Computed values

Crystal, Space group, Theory, Largest spin moment within a sphere [μB]
Ag3CuF6, P-1, r2SCAN+U, 0.83